Simulation summary

Task: estimate the CCSD(T)//ωB97X-D3(BJ) result for gaseous SOF4 (name: thionyl tetrafluoride).
Answer: adiabatic electron affinity (AEA) 2.22 eV

Q: What does r2SCAN+rVV10 give for ZnEt2 adsorbed on bare NiSi(010), in the setting Pnma, whose b is the shortest axis (coverage 0.44 per nm², intact) (remark: the thin slab distorts; the surface is metastable, as it has a lower form; at best metastable, as a reacted form is lower in r2SCAN+rVV10)?
A: The sum of the net atomic Bader charges over the adsorbate is 0.00 e and the adsorbate-induced work function change is -0.26 eV.

Q: What does GGA-PBEsol give for Sn at the [001] Σ13 (510) symmetric tilt grain boundary in bcc Mo (one solute atom per 0.76 nm²) (remark: the same calculation in r2SCAN missed its lab check)?
A: The lowest segregation energy, referenced to a substitutional site in bulk Mo (negative values favour segregation) is -1.18 eV.

Q: What does a collision-limit estimate on r2SCAN-D4//PBE0-D3(BJ) give for the gas-phase reaction Ni(PMe3)2 → Ni(PMe3) + PMe3 (remark: not checked against measurements; a ground state's spin is unsure)?
A: The maximum possible log10 k∞ at 200 °C, k∞ in s⁻¹ is -4.1, the maximum possible log10 k∞ at 300 °C, k∞ in s⁻¹ is -0.1 and the maximum possible log10 k∞ at 400 °C, k∞ in s⁻¹ is 2.7.

Task: estimate the HSE06 hybrid DFT result for an extra hydrogen atom in an interstitial position near the boundary between HfO₂/SiO₂ and the (001) face of Si₀.₇₅Ge₀.₂₅ strained to match silicon (0.4 Å into the Si0.75Ge0.25 from interface 4, the lower (001) face of Si0.75Ge0.25 against SiO2, bonded to 2 Si at charge +1, bonded to 1 Si at charge -1, Fermi level at the VBM of Si0.75Ge0.25, against H2 molecules) (remark: one site in one model; not checked against measurements).
Answer: E_f (q = +1) 0.62 eV and E_f (q = 0) 1.34 eV

Task: estimate the optB88-vdW//rev-vdW-DF2 result for the Si₂/Ir(211) adsorption system (remark: the same calculation in rev-vdW-DF2 missed its lab check; some starts fell apart, so it may be short-lived).
Answer: formation energy referenced to gas-phase SiH₄ and H₂ -3.18 eV

Q: What does r2SCAN with HSE06 band edges give for Nb-site Mg (MgNb) in ferroelectric lithium niobate (R3c) (in the growth that favours it most, with chemical potentials relative to the elements of -4.92 eV for Mg and -7.72 eV for Nb) (remark: not checked against measurements)?
A: The defect formation energy at the valence band maximum (q = +2) is 1.57 eV, the defect formation energy at the valence band maximum (q = +1) is 2.62 eV, the defect formation energy at the valence band maximum (q = 0) is 4.44 eV, the defect formation energy at the valence band maximum (q = -1) is 6.59 eV, the defect formation energy at the valence band maximum (q = -2) is 8.05 eV and the defect formation energy at the valence band maximum (q = -3) is 9.54 eV.

Task: estimate the RPBE//r2SCAN+rVV10 result for the etch step (*O)SiF3 + CF4(g) → *OCF3 + SiF4(g) (CF4 breaking the last Si-O back bond; once the site has reacted with 2 HF) on amorphous SiO₂ with a surface OH density of 4.1 nm⁻² (at the Si that starts bonded to F at 1.56, F at 1.57, F at 1.57 and O at 1.60 Å, whose 1.60 Å bond breaks, 1.45 nm² cell) (remark: not checked against measurements; one patch of a glass that a learned potential made; one site of one small amorphous model; the surface is metastable, as it has a lower form).
Answer: reactant adsorption energy (negative if bound) 0.26 eV, ΔE (separated reactants → separated products) -0.06 eV, rxn energy (sep. reactants → sep. products, best site found) -0.14 eV and adsorbed product complex energy with respect to the isolated reactants 0.26 eV

Task: estimate the HSE06 hybrid DFT result for C_O in an amorphous-Al₂O₃ stack between TiN(001) electrodes carrying 5.2×10¹⁴ additional O per cm² (2.0 Å from the electrode's outer plane at interface 1, at a site bonded to 2 Al + 1 Ti, 8.6×10¹³ per cm²) (remark: one site in one model; another form of the defect shifts it differently; only its sign was checked against measurements).
Answer: ΔΦe, positive for increasing effective work function -0.01 eV

Q: What does rev-vdW-DF2 give for the band of the C-C stretch of CH bonded to two C and Hf (mixed with the bend of CH bonded to two C and Hf; the highest in wavenumber of 3 such; one mode per cell) at the reacting site after the step N-H* + Hf(MeCp)2Me(OMe) → N-Hf(MeCp)2(OMe)* + CH4 on β-Si₃N₄(0001) functionalized with NH₂ at 6.0/nm² and NH at 6.0/nm² (1.5 nm² cell) (remark: such values missed their lab check in r2SCAN+rVV10; the product may have lower forms)?
A: The harmonic frequency is 1489 cm^-1.

Task: estimate the B2GP-PLYP-D3(BJ)//ωB97X-D3(BJ) result for the gas-phase reaction e + BHBr₂ → BBr₂ + H⁺ + 2e (remark: not checked against measurements).
Answer: thermochemical threshold Eth(0 K) 17.90 eV

Q: What does r2SCAN meta-GGA give for a Zn atom (bonded to 4 O; 3.87 Å from the defect) at an O vacancy holding one H (charge -1; as H on metal; the missing O was bonded to 2 In and 1 Ga; nearest metals In at 1.9 Å, Ga at 1.9 Å, In at 2.1 Å, Zn at 3.9 Å and Zn at 3.9 Å) in low-density non-crystalline InGaZnO₄ (mass density 5.53 g/cm³) (remark: not checked against measurements; a learned potential made the glass; metals trap two of the electrons, and in HSE06 such forms are almost never as stable as charge +1; without the cell's charged background, about 0.2 eV higher per unit of positive charge; with the core hole its sign may differ)?
A: The initial-state Zn 1s core-level shift (CLS) from the mean Zn binding energy in the defect-free film is -0.04 eV and the Zn 1s binding energy shift in the initial-state approximation, relative to the same atom without the defect is 0.02 eV.

Q: What does ωB97M-V/SMD//B3LYP-D4 give for the first intermediate in Mo–O bond rupture by aqueous HF₂⁻ attack on a MoO₂(OH)–OMoO₂OH cluster representing MoO₃ (3 further explicit waters, etchant at 1 mol/L, a path on which the metal first binds the new group; at this point: with the bond whole and a new group other than water on the metal)?
A: The Wiberg bond order between the central Mo and the leaving O is 0.76, the intrinsic atomic orbital (IAO) charge on the Mo center is 1.96 e, the IAO-derived partial atomic charge on the O being displaced is -0.83 e and the new-bond Mo–F Wiberg index is 0.54.

Task: estimate the rev-vdW-DF2 result for Si substituting for one Ru atom at a depth of 4.6 Å in Ru(10-10).
Answer: vertical position of Si above the clean surface's outermost atoms -4.62 Å, Si off-centering distance 0.03 Å, distance from the silicon atom to its nearest ruthenium neighbor 2.63 Å, atoms-in-molecules (AIM) charge of silicon 0.37 e and max. host atom displacement 0.03 Å

Task: estimate the ωB97M-V//r2SCAN+rVV10 result for acetylacetone (enol) adsorbed on amorphous TiO₂ with 4.1 OH/nm² (1.46 nm² cell) (remark: not checked against measurements; one patch of a glass that a learned potential made).
Answer: molecular adsorption energy, E(surface + molecule) − E(surface) − E(molecule) -1.22 eV

Q: What does r2SCAN meta-GGA give for B-site C (CB) in cubic boron nitride (charge -1, C relaxed off the site)?
A: The shortest C–N distance among the neighbors of C and of its initial site is 1.48 Å, the stretching constant k(C–N) for the nearest N among atoms neighboring C or its starting site is 16.8 eV/Å², the d(C–N) for the 2nd–3rd closest N neighboring C or its starting site is 1.49 Å, the C–N bond-stretching force constant k (2nd–3rd closest N among the neighbours of C and of its original site) is 14.0 eV/Å², the shortest C–B distance among the neighbors of C and of its initial site is 1.61 Å and the stretching constant k(C–B) for the nearest B among atoms neighboring C or its starting site is 11.4 eV/Å².